BaCaLaN2 in P2/m, #10
functional: rev-vdW-DF2
formation energy: -1.02 eV per atom

Ca2CrNbO6(010) slab in P2_1/c, #14, thickness t = 5.5 Å
functional: HSE12
remark: not the ground state
computed band gap: 3.99 eV

MgLa3Al2 in P4/mmm, #123, Zn_Al, site fraction 1/8
functional: HISS
density of states within about 0.4 eV of the Fermi level: 0.546 states/eV per atom

CoAl2 in P4/mmm, Pb substituting for Al, 1 in 16
functional: PET-OMat-S (machine-learned potential)
substitution energy: 2.14 eV

ordered W0.25Mo0.75S1.5Te0.5 in Pm, #6, neutral V_S (site 6 of 6), 24-site supercell
functional: DSH
computed widest gap near the Fermi level: 0.380 eV
computed gap between filled and empty levels: 0.380 eV

In2ZrI6 in R-3, #148, 2D sheet, 1 layer thick
functional: rVV10
formation energy: -0.99 eV per atom

CsCuF3(100) slab in P4/mbm, #127, thickness t = 6.4 Å
functional: DFT (r2SCAN)
remark: doubtful
surface energy: 0.30 J/m²

Zr2Ti2CrN5(110) slab in I4/mmm, #139, thickness t = 6.6 Å
functional: DFT (r2SCAN)
net magnetic moment: 0.32 μB per atom

Ir3S8 in R-3, #148, P_S (4-fold site), site fraction 1/24
functional: DFT (PBEsol)
density of states within about 0.4 eV of the Fermi level: 0.122 states/eV per atom

YHfP2 in R-3m
functional: mBEEF
density of states within about 0.2 eV of the Fermi level: 0.344 states/eV per atom
mean Fermi velocity: 6.942 10⁵ m/s

ScSeCl in Pmmn, #59, 2D sheet, 3L
functional: GW (G0W0 from r²SCAN)
computed band gap: 3.10 eV

Mg3Ir2CuIn3(10-10) slab in P-62m, #189, thickness t = 19.8 Å
functional: vdW-DF-cx
remark: doubtful
density of states within about 0.2 eV of the Fermi level: 0.404 states/eV per atom

Cu8Al3(100) slab in C2/m, #12, thickness t = 8.0 Å
functional: DFT (r2SCAN)
surface energy: 1.90 J/m²

Ti4PdS8 in C2/m, #12, P_S (site 1 of 3), site fraction 1/16
functional: hybrid DFT (HSE06)
remark: doubtful: it includes the strain energy of another functional's geometry
substitution energy: 1.41 eV

Y5Au2Sb in I4/mcm
functional: hybrid DFT (HSE06)
density of states within about 0.4 eV of the Fermi level: 0.662 states/eV per atom

Rb2FeI4 in P2_1, #4, neutral V_Rb (7-fold site), 28 atoms per supercell, pure elements as reference
functional: MACE-MPA-0 (machine-learned potential)
formation energy: 2.13 eV

Ag2TeI4(100) slab in I4/m, #87, thickness t = 12.0 Å
functional: hybrid DFT (HSE06)
ionization potential: 6.75 eV

PtCu2(10-10) slab in P-3m1, #164, thickness t = 9.2 Å
functional: DFT (r2SCAN)
density of states within about 0.2 eV of the Fermi level: 0.495 states/eV per atom

Sr3Mg3Ga8 in C2/m, #12, neutral Mg_Sr (site 1 of 2), 28-site supercell
functional: DFT (PBEsol)
density of states within about 0.4 eV of the Fermi level: 0.328 states/eV per atom

Sr2Ru2O7 in I4_1/amd, #141, Cl_O (next to 4 Sr), site fraction 1/28
functional: DFT (r2SCAN)
remark: doubtful
density of states within about 0.4 eV of the Fermi level: 0.309 states/eV per atom
spin polarisation near the Fermi level: -36.29 %
net spin moment of the cell: 15 μB
largest spin moment on one atom: 1.693 μB

Co2Ni3 in R-3m, #166
functional: DFT (r2SCAN)
lattice constant a: 2.452 Å
lattice constant c: 30.46 Å
density: 9.232 g/cm³
mean distance to the nearest neighbour: 2.452 Å
shortest distance between two atoms: 2.452 Å
observed: Co0.4Ni0.6 (alloy, Fm-3m): density = 9 g/cm³ (film, electrodeposited)

Hf2TaGe6 in C222, #21
functional: DFT (PBEsol)
remark: without LO-TO splitting
highest zone-center phonon frequency: 239 cm⁻¹

K2RuO2F4 in C2/m, N substituting for O, 1 in 8
functional: DFT (PBEsol)
remark: doubtful: differences from other cells or methods may come from unequal k-meshes, smearings or other settings
largest spin moment on one atom: 0.386 μB

MgScGa6 in P4/mmm, #123, Ge_Ga (site 1 of 2), site fraction 1/24
functional: DFT (r2SCAN)
lattice constant a: 5.836 Å
lattice constant c: 4.070 Å
mean distance from the doped site to its 12 nearest neighbours: 2.918 Å
change in volume per atom: 0.346 %